DFT results

Within r2SCAN+rVV10, a Ba2Ca2BiSbS(101) slab (I4mm, No. 107) (CaS-terminated, with Ba and Sb beneath and, on the other side, Ba-terminated, with Bi beneath) is found to have an average surface energy of 0.67 J/m^2 and a tensile surface stress averaged over both faces and all in-plane directions of 0.5 N/m.
A N dopant on an O site (NO) in kieserite (MgSO4·H2O) (8f site at (0.2, 0.48, 0.85)) was studied in r2SCAN with HSE06 band edges (remark: further charges may be stable), where its acceptor ionization energy (−/0) equals 2.58 eV and its (−/0) acceptor level below the conduction band equals 5.09 eV.
Within DFT (r2SCAN), a neutral Ag vacancy (VAg) in ε-Ag3Sn (Pmmn, No. 59) (2a site (0.25, 0.25, 0.17), Ag-rich conditions) is found to have a formation enthalpy of 0.4 eV.
Within DFT (r2SCAN), a Mg3PtO2(BO3)2(11-1) slab (C2/m, No. 12) (O-terminated, with 2 O beneath, from the bulk band edges) is found to have an ionization energy of 6.8 eV.
When ZnAs2 (P21/c) is measured, the formation enthalpy is -41.8 kJ/mol (single crystal, 298.15 K). ZnAs2 (P43212) was studied in DFT (r2SCAN), where its ΔH_f equals -0.2 eV per atom.
The (101) surface of MgPt5P (P4/mmm) (ending in half a plane of Pt over Pt and Pt) was studied in DFT (r2SCAN), where its vertical relaxation of surface platinum (negative towards the centre of the slab) equals -0.25 Å.
An Al dopant on a Zn site (AlZn) in Zn2WO4 (C2/c, No. 15) was studied in r2SCAN with HSE06 band edges, where its number of unpaired electrons (q = +1) equals 0.00, its number of unpaired electrons (q = 0) equals 1 and its number of unpaired electrons (q = -1) equals 0.00.
The vacancy-Al pair (VLa–AlLa) in hexagonal lanthanum(III) oxide was studied in PBE0 (remark: Al_La–v_La can rearrange into a lower defect), where its pairing energy (Al(La)^{0} + V(La)^{3-} → (Al(La)-V(La))^{3-}, positive if bound) equals 0.28 eV.
Within DFT (r2SCAN), a UMoC2(001) slab (Pnma, No. 62) (C-terminated, with U beneath) is found to have a mean in-plane tensile surface stress of -1.0 N/m.
A C dopant on a N site (CN) in BaMg3TiN4 (Cm, No. 8) (site at 0.62 0 0.37, multiplicity 2, Wyckoff letter a) was studied in DD-RSH-CAM, where its (0/+) donor level above the valence band equals 0.88 eV, its donor ionization energy (0/+) equals 2.92 eV, its acceptor ionization energy (−/0) equals 1.56 eV and its (−/0) acceptor level below the conduction band equals 2.23 eV.
C on B's site next to S on N's site in BN (F-43m) was studied in DFT (r2SCAN) (remark: C_B–S_N(0) can rearrange into a lower defect; C_B–S_N can rearrange into a lower defect), where its pairing energy (C(B)^{-} + S(N)^{+} → (C(B)-S(N))^{0}, positive if bound) equals 1.56 eV.
Within r2SCAN with HSE06 band edges, a Nd dopant on a Hg site (NdHg) in wurtz-stannite Cu2HgSiSe4 (in the growth regime where the defect forms most readily) is found to have a midgap formation energy of 1.26 eV.